{"formula": "Cu2W3SiC", "sg": "Fd-3m", "case": "(110)-oriented surface", "xc": "DFT-r2SCAN", "specific surface energy [J/m²]": 3.03}
{"formula": "GaZnCo", "sg": "P4/nmm", "case": "(001)-oriented surface", "xc": "DFT-r2SCAN", "specific surface energy [J/m²]": 0.81}